| formula | system | method | remark | lattice part of the thermal conductivity at 300 K with 1 × 10²¹ defects per cm³ [W/m-K] |
|---|---|---|---|---|
| 4H-SiC | Au_{Si}, 4H, Si(h) site, charge state -1, 2 unpaired electrons, free-carrier scattering neglected, directionally averaged | HSE06 (partly with r2SCAN force constants) + T-matrix and Boltzmann transport | the same calculation in r2SCAN missed its lab check on dopants that give free carriers; the defect's scattering is probably a little low; leaves out scattering by the defect's spin or reorientation; rough, as it's largely extrapolated to long waves; from a small supercell, whose images affect the defect strongly; the force constants are rough | 25.5 |